First-principles data

Within r2SCAN, RhCo3Sc4 (Pmmm) is found to have a K0 of 110 GPa.